{"compound": "C₂H₅O₆P", "space_group": "P2₁/c", "method": "r²SCAN+rVV10", "DOS effective mass m_d* of the conduction band [m0]": 14, "effective density of states for electrons at T = 300 K [cm⁻³]": 1.3e+21, "gap to the next-higher conduction band [eV]": 0.00, "hole eff. mass [m0]": 14, "density-of-states mass m_d* for holes [m0]": 14, "effective DOS N_v (T = 300 K) [cm⁻³]": 1.2e+21}
{"compound": "Cl₆GeK₂Sr", "space_group": "R3", "method": "r²SCAN+rVV10", "DOS effective mass m_d* of the conduction band [m0]": 5.0, "effective density of states for electrons at T = 300 K [cm⁻³]": 2.8e+20, "gap to the next-higher conduction band [eV]": 0.03, "hole eff. mass [m0]": 2.1, "density-of-states mass m_d* for holes [m0]": 2.2, "effective DOS N_v (T = 300 K) [cm⁻³]": 8.3e+19}
{"compound": "Cs₂PaS₆U", "space_group": "Fm3̄m", "method": "r²SCAN+rVV10", "DOS effective mass m_d* of the conduction band [m0]": 3.1, "effective density of states for electrons at T = 300 K [cm⁻³]": 1.4e+20, "separation between the lowest conduction band and the next one of the same spin [eV]": 0.01, "hole eff. mass [m0]": 0.63, "density-of-states mass m_d* for holes [m0]": 3.1, "effective DOS N_v (T = 300 K) [cm⁻³]": 1.4e+20}
{"compound": "O₇SbSm₃", "space_group": "Cmcm", "method": "r2SCAN", "DOS effective mass m_d* of the conduction band [m0]": 0.56, "effective density of states for electrons at T = 300 K [cm⁻³]": 1.1e+19, "gap to the next-higher conduction band [eV]": 1.40, "hole eff. mass [m0]": 1.6, "density-of-states mass m_d* for holes [m0]": 2.1, "effective DOS N_v (T = 300 K) [cm⁻³]": 7.4e+19}
{"compound": "Co₃F₁₂Rb₂Zn", "space_group": "P1̄", "method": "r²SCAN+U", "DOS effective mass m_d* of the conduction band [m0]": 19, "effective density of states for electrons at T = 300 K [cm⁻³]": 2e+21, "separation between the lowest conduction band and the next one of the same spin [eV]": 0.06, "exchange splitting between the conduction band minima of the two spin channels [eV]": 0.01, "hole eff. mass [m0]": 18, "density-of-states mass m_d* for holes [m0]": 6.6}
{"compound": "CsPuSiS4", "space_group": "P-1", "method": "r²SCAN+rVV10", "DOS effective mass m_d* of the conduction band [m0]": 9.0, "effective density of states for electrons at T = 300 K [cm⁻³]": 6.8e+20, "separation between the lowest conduction band and the next one of the same spin [eV]": 0.02, "exchange splitting between the conduction band minima of the two spin channels [eV]": 1.60, "hole eff. mass [m0]": 31, "density-of-states mass m_d* for holes [m0]": 13}
{"compound": "Li2SrRu2O7", "space_group": "I4/mmm", "method": "r2SCAN", "DOS effective mass m_d* of the conduction band [m0]": 1.2, "effective density of states for electrons at T = 300 K [cm⁻³]": 3.4e+19, "separation between the lowest conduction band and the next one of the same spin [eV]": 0.00, "hole eff. mass [m0]": 1.8, "density-of-states mass m_d* for holes [m0]": 5.6, "effective DOS N_v (T = 300 K) [cm⁻³]": 3.3e+20}
{"compound": "Br₈Ga₂Pd", "space_group": "C2/m", "method": "r²SCAN+rVV10", "DOS effective mass m_d* of the conduction band [m0]": 11, "effective density of states for electrons at T = 300 K [cm⁻³]": 8.6e+20, "gap to the next-higher conduction band [eV]": 1.93, "hole eff. mass [m0]": 7.5, "density-of-states mass m_d* for holes [m0]": 10, "effective DOS N_v (T = 300 K) [cm⁻³]": 8.3e+20}
{"compound": "Sr2NAt", "space_group": "R-3m", "method": "r²SCAN+rVV10", "DOS effective mass m_d* of the conduction band [m0]": 0.22, "effective density of states for electrons at T = 300 K [cm⁻³]": 2.7e+18, "gap to the next-higher conduction band [eV]": 2.05, "hole eff. mass [m0]": 9.6, "density-of-states mass m_d* for holes [m0]": 23, "effective DOS N_v (T = 300 K) [cm⁻³]": 2.7e+21}
{"compound": "CaNa₂O₄Ru", "space_group": "Imma", "method": "r2SCAN", "DOS effective mass m_d* of the conduction band [m0]": 4.4, "effective density of states for electrons at T = 300 K [cm⁻³]": 2.3e+20, "separation between the lowest conduction band and the next one of the same spin [eV]": 0.03, "hole eff. mass [m0]": 2.2, "density-of-states mass m_d* for holes [m0]": 6.1, "effective DOS N_v (T = 300 K) [cm⁻³]": 3.8e+20}
{"compound": "C₁₇H₉ClN₂O₂", "space_group": "P1̄", "method": "r²SCAN+rVV10", "DOS effective mass m_d* of the conduction band [m0]": 9.1, "effective density of states for electrons at T = 300 K [cm⁻³]": 6.9e+20, "gap to the next-higher conduction band [eV]": 0.12, "hole eff. mass [m0]": 8.6, "density-of-states mass m_d* for holes [m0]": 9.1, "effective DOS N_v (T = 300 K) [cm⁻³]": 6.9e+20}
{"compound": "HgNpO₆Pb₂", "space_group": "R3", "method": "r2SCAN", "DOS effective mass m_d* of the conduction band [m0]": 1.5, "effective density of states for electrons at T = 300 K [cm⁻³]": 4.6e+19, "separation between the lowest conduction band and the next one of the same spin [eV]": 0.41, "density-of-states mass m_d* for holes [m0]": 23, "effective DOS N_v (T = 300 K) [cm⁻³]": 2.8e+21, "separation of the two highest valence bands in the VBM spin channel [eV]": 0.25}